a-N0.535Si0.415H0.05 (density 2.8 g/cm³) | r2SCAN+rVV10 (remark: a learned potential made the glass) | harmonic heat capacity (100 K): 0.162 J/(g K) | harmonic heat capacity (150 K): 0.320 J/(g K) | harmonic heat capacity (200 K): 0.472 J/(g K) | harmonic heat capacity (250 K): 0.606 J/(g K) | harmonic heat capacity (300 K): 0.718 J/(g K) | harmonic heat capacity (400 K): 0.885 J/(g K)
a-Ta0.2857O0.7143 | r2SCAN+rVV10 (remark: a learned potential made the glass) | harmonic heat capacity (100 K): 0.125 J/(g K) | harmonic heat capacity (150 K): 0.184 J/(g K) | harmonic heat capacity (200 K): 0.230 J/(g K) | harmonic heat capacity (250 K): 0.265 J/(g K) | harmonic heat capacity (300 K): 0.291 J/(g K) | harmonic heat capacity (400 K): 0.326 J/(g K)
a-Ge24S16Se60 | r2SCAN+rVV10 (remark: a learned potential made the glass) | harmonic heat capacity (500 K): 0.347 J/(g K) | harmonic heat capacity (600 K): 0.350 J/(g K)
a-Hf0.46Al0.25Zr0.17Si0.12O1.875 | r2SCAN+rVV10 (remark: a learned potential made the glass) | harmonic heat capacity (500 K): 0.451 J/(g K) | harmonic heat capacity (600 K): 0.469 J/(g K)
a-Si0.59P0.27Al0.14O2.065 | r2SCAN+rVV10 (remark: a learned potential made the glass) | harmonic heat capacity (100 K): 0.266 J/(g K) | harmonic heat capacity (150 K): 0.414 J/(g K) | harmonic heat capacity (200 K): 0.540 J/(g K) | harmonic heat capacity (250 K): 0.646 J/(g K) | harmonic heat capacity (300 K): 0.735 J/(g K) | harmonic heat capacity (400 K): 0.871 J/(g K)
Co16Fe69Sc15 metallic glass | r2SCAN (remark: a learned potential made the glass; some cells are partly ordered) | harmonic heat capacity (100 K): 0.254 J/(g K) | harmonic heat capacity (150 K): 0.342 J/(g K) | harmonic heat capacity (200 K): 0.385 J/(g K) | harmonic heat capacity (250 K): 0.408 J/(g K) | harmonic heat capacity (300 K): 0.422 J/(g K) | harmonic heat capacity (400 K): 0.437 J/(g K)
Co13Fe67Zr20 metallic glass | r2SCAN (remark: a learned potential made the glass) | harmonic heat capacity (100 K): 0.231 J/(g K) | harmonic heat capacity (150 K): 0.303 J/(g K) | harmonic heat capacity (200 K): 0.337 J/(g K) | harmonic heat capacity (250 K): 0.356 J/(g K) | harmonic heat capacity (300 K): 0.366 J/(g K) | harmonic heat capacity (400 K): 0.378 J/(g K)
amorphous Zr50Hf30La20 oxynitride with 15% N | r2SCAN+rVV10 (remark: a learned potential made the glass) | harmonic heat capacity (100 K): 0.147 J/(g K) | harmonic heat capacity (150 K): 0.220 J/(g K) | harmonic heat capacity (200 K): 0.276 J/(g K) | harmonic heat capacity (250 K): 0.317 J/(g K) | harmonic heat capacity (300 K): 0.346 J/(g K) | harmonic heat capacity (400 K): 0.383 J/(g K)
a-Ga0.54In0.26Zn0.2O1.4 | r2SCAN+rVV10 (remark: a learned potential made the glass) | harmonic heat capacity (500 K): 0.522 J/(g K) | harmonic heat capacity (600 K): 0.538 J/(g K)
a-H0.48Si0.3N0.22 (density 2.353 g/cm³) | r2SCAN+rVV10 (remark: a learned potential made the glass; the glass is under strong stress) | harmonic heat capacity (500 K): 1.31 J/(g K) | harmonic heat capacity (600 K): 1.45 J/(g K)
a-Ge25S48Te27 | r2SCAN+rVV10 (remark: a learned potential made the glass) | harmonic heat capacity (100 K): 0.218 J/(g K) | harmonic heat capacity (150 K): 0.271 J/(g K) | harmonic heat capacity (200 K): 0.302 J/(g K) | harmonic heat capacity (250 K): 0.322 J/(g K) | harmonic heat capacity (300 K): 0.334 J/(g K) | harmonic heat capacity (400 K): 0.347 J/(g K)
amorphous Sn71Ga29 oxide | r2SCAN+rVV10 (remark: a learned potential made the glass) | harmonic heat capacity (500 K): 0.471 J/(g K) | harmonic heat capacity (600 K): 0.488 J/(g K)
W52Zr48 metallic glass | r2SCAN (remark: a learned potential made the glass) | harmonic heat capacity (100 K): 0.130 J/(g K) | harmonic heat capacity (150 K): 0.154 J/(g K) | harmonic heat capacity (200 K): 0.164 J/(g K) | harmonic heat capacity (250 K): 0.169 J/(g K) | harmonic heat capacity (300 K): 0.172 J/(g K) | harmonic heat capacity (400 K): 0.175 J/(g K)
a-Al0.83Hf0.17OxNy (N/(N+O) = 0.28) | r2SCAN+rVV10 (remark: a learned potential made the glass) | harmonic heat capacity (500 K): 0.675 J/(g K) | harmonic heat capacity (600 K): 0.709 J/(g K)
a-Si0.57B0.33Al0.1OxNy (N/(N+O) = 0.16) | r2SCAN+rVV10 (remark: a learned potential made the glass; the cells have voids) | harmonic heat capacity (500 K): 1.04 J/(g K) | harmonic heat capacity (600 K): 1.12 J/(g K)
a-B0.59N0.3H0.11 (density 1.821 g/cm³) | r2SCAN+rVV10 (remark: a learned potential made the glass) | harmonic heat capacity (500 K): 1.54 J/(g K) | harmonic heat capacity (600 K): 1.70 J/(g K)